1. ring opening of adsorbed cyclo[C(CC)CCC(CH3)(O)CHCH] to CH3C(O)CHCHC(CC)CC* on Ru(10-11): r2SCAN+rVV10//rev-vdW-DF2 (remark: not checked against measurements) reaction energy for separately adsorbed reactants and products -0.42 eV
2. Mo(110) with 8.0 F per nm² on its terrace, etch step *MoF4 + *F → MoF5(g) (the Mo is an adatom, and takes F from the terrace), 1.12 nm² cell: RPBE//r2SCAN+rVV10 (remark: not checked against measurements; the product is barely a minimum) ΔE_rxn before desorption of the products 0.50 eV